Calculated properties

triclinic intermetallic TaNbW8Mo2 in P-1 / HSE06 hybrid DFT / formation energy -0.07 eV per atom
orthorhombic BeCd4SeTe4 in Imm2 / PET-OMat-S (machine-learned potential) / formation energy -0.43 eV per atom
rhombohedral AuBiTe2 (gold bismuth telluride) in R-3m / HSE06 hybrid DFT / formation energy -0.08 eV per atom
hexagonal KBaSb (potassium barium antimonide) in P63/mmc / mBEEF / formation energy -0.93 eV per atom
monoclinic In3GaP4 (indium gallium phosphide) in Pm / BEEF-vdW (remark: doubtful: it includes the strain energy of another functional's geometry) / formation energy -0.24 eV per atom
MgHg3S2Se2 in Fmm2 / r²SCAN+D3(BJ) / formation energy -0.57 eV per atom
orthorhombic MnAlGe (manganese aluminum germanide) in Pnma / SCAN (remark: doubtful: it includes the strain energy of another functional's geometry) / formation energy -0.15 eV per atom
YSc3Al4Si4 in Cm / HSE06 hybrid DFT / formation energy -0.64 eV per atom
monoclinic Ba3SrCd2Sb4 (barium strontium cadmium antimonide) in Cm / r2SCAN meta-GGA / formation energy -1.08 eV per atom
tetragonal SrBaTi2N4 (strontium barium titanium nitride) in P4mm / PET-OMat-S (machine-learned potential) / formation energy -1.36 eV per atom
monoclinic Na2LaBiSe4 (sodium lanthanum bismuth selenide) in P2/m / AM05+SOC (remark: doubtful: it includes the strain energy of another functional's geometry) / formation energy -1.18 eV per atom
trigonal LiInS2 (lithium indium disulfide) in P3m1 / r2SCAN meta-GGA / formation energy -1.09 eV per atom